Calculated properties

1. bare Cu(100) surface, ordered monolayer of the phosphonic acid C12H27O3P (R-PO(OH)2 → RPO3H* + ½ H2, R = dodecyl), 5.26 molecules per nm², 2 per cell: r2SCAN+rVV10 on rev-vdW-DF2 geometries (remark: not checked against measurements) work function of the uncoated surface 4.66 eV